Hf5RuZn4 (P4/mmm), 99Ru Mössbauer spectrum
functional: r2SCAN
isomeric shift of ruthenium referred to Ru metal: -0.02 mm/s
Ru quadrupole coupling constant: -0.27 mm/s
principal component of the electric field gradient at the ruthenium site: -3.43 ×10²¹ V/m²
quadrupole asymmetry parameter for ruthenium: 0.00

La8RuIr2Pd (P2/m), 99Ru Mössbauer spectrum
functional: r2SCAN
isomeric shift of ruthenium referred to Ru metal: 0.42 mm/s
Ru quadrupole coupling constant: -0.52 mm/s
principal component of the electric field gradient at the ruthenium site: -6.74 ×10²¹ V/m²
quadrupole asymmetry parameter for ruthenium: 0.34

tetragonal Ba2RuCuN (P4/mmm), ruthenium-99 Mössbauer spectra
functional: r2SCAN+rVV10
isomeric shift of ruthenium referred to Ru metal: 0.10 mm/s
Ru quadrupole coupling constant: -1.84 mm/s
principal component of the electric field gradient at the ruthenium site: -23.8 ×10²¹ V/m²
quadrupole asymmetry parameter for ruthenium: 0.00

monoclinic TaRu2Te6 (C2/m), ruthenium-99 Mössbauer spectra
functional: r2SCAN+rVV10
isomeric shift of ruthenium referred to Ru metal: -0.53 mm/s
Ru quadrupole coupling constant: 0.37 mm/s
principal component of the electric field gradient at the ruthenium site: 4.72 ×10²¹ V/m²
quadrupole asymmetry parameter for ruthenium: 0.41

tetragonal TiMnRuSn (I-4m2), ruthenium-99 Mössbauer spectra
functional: r2SCAN
isomeric shift of ruthenium referred to Ru metal: -0.38 mm/s
Ru quadrupole coupling constant: 0.01 mm/s
principal component of the electric field gradient at the ruthenium site: 0.068 ×10²¹ V/m²
quadrupole asymmetry parameter for ruthenium: 0.00

cubic MgMnRuGa (F-43m), ruthenium-99 Mössbauer spectra
functional: r2SCAN
isomeric shift of ruthenium referred to Ru metal: -0.44 mm/s
Ru quadrupole coupling constant: -0.03 mm/s
principal component of the electric field gradient at the ruthenium site: -0.33 ×10²¹ V/m²
quadrupole asymmetry parameter for ruthenium: 0.00

rhombohedral Y7RuBr12 (R-3), ruthenium-99 Mössbauer spectra
functional: r2SCAN+rVV10
isomeric shift of ruthenium referred to Ru metal: 0.57 mm/s
Ru quadrupole coupling constant: -0.17 mm/s
principal component of the electric field gradient at the ruthenium site: -2.13 ×10²¹ V/m²
quadrupole asymmetry parameter for ruthenium: 0.00

Y4Ni3RuSi4 (P-4m2), 99Ru Mössbauer spectrum
functional: r2SCAN
isomeric shift of ruthenium referred to Ru metal: -0.19 mm/s
Ru quadrupole coupling constant: -0.36 mm/s
principal component of the electric field gradient at the ruthenium site: -4.68 ×10²¹ V/m²
quadrupole asymmetry parameter for ruthenium: 0.00

Ru-1212 (RuGd-1212) (P4/mbm), ruthenium-99 Mössbauer spectra
functional: r2SCAN
isomeric shift of ruthenium referred to Ru metal: -0.04 mm/s
Ru quadrupole coupling constant: -0.99 mm/s
principal component of the electric field gradient at the ruthenium site: -12.8 ×10²¹ V/m²
quadrupole asymmetry parameter for ruthenium: 0.00

Lu6RuO12 (R-3), 99Ru Mössbauer spectrum
functional: r2SCAN
isomeric shift of ruthenium referred to Ru metal: 0.18 mm/s
Ru quadrupole coupling constant: 0.12 mm/s
principal component of the electric field gradient at the ruthenium site: 1.56 ×10²¹ V/m²
quadrupole asymmetry parameter for ruthenium: 0.00

tetragonal EuRu4B4 (I41/acd), ruthenium-99 Mössbauer spectra
functional: r2SCAN
isomeric shift of ruthenium referred to Ru metal: -0.23 mm/s
Ru quadrupole coupling constant: -0.46 mm/s
principal component of the electric field gradient at the ruthenium site: -5.90 ×10²¹ V/m²
quadrupole asymmetry parameter for ruthenium: 0.49

trigonal Nb2Ru (P-3m1), ruthenium-99 Mössbauer spectra
functional: r2SCAN
isomeric shift of ruthenium referred to Ru metal: 0.06 mm/s
Ru quadrupole coupling constant: 0.06 mm/s
principal component of the electric field gradient at the ruthenium site: 0.77 ×10²¹ V/m²
quadrupole asymmetry parameter for ruthenium: 0.00

Sc2RuZnC (P4/mmm), 99Ru Mössbauer spectrum
functional: r2SCAN
isomeric shift of ruthenium referred to Ru metal: -0.01 mm/s
Ru quadrupole coupling constant: -1.84 mm/s
principal component of the electric field gradient at the ruthenium site: -23.8 ×10²¹ V/m²
quadrupole asymmetry parameter for ruthenium: 0.00

BaRu2Ga9 (P6/mmm), 99Ru Mössbauer spectrum
functional: r2SCAN
isomeric shift of ruthenium referred to Ru metal: -0.30 mm/s
Ru quadrupole coupling constant: 0.39 mm/s
principal component of the electric field gradient at the ruthenium site: 4.99 ×10²¹ V/m²
quadrupole asymmetry parameter for ruthenium: 0.00

tetragonal PrRu4B4 (I41/acd), ruthenium-99 Mössbauer spectra
functional: r2SCAN
isomeric shift of ruthenium referred to Ru metal: -0.24 mm/s
Ru quadrupole coupling constant: -0.44 mm/s
principal component of the electric field gradient at the ruthenium site: -5.67 ×10²¹ V/m²
quadrupole asymmetry parameter for ruthenium: 0.80

orthorhombic CaRuIn4 (Cmcm), ruthenium-99 Mössbauer spectra
functional: r2SCAN
isomeric shift of ruthenium referred to Ru metal: -0.49 mm/s
Ru quadrupole coupling constant: -0.31 mm/s
principal component of the electric field gradient at the ruthenium site: -4.05 ×10²¹ V/m²
quadrupole asymmetry parameter for ruthenium: 0.34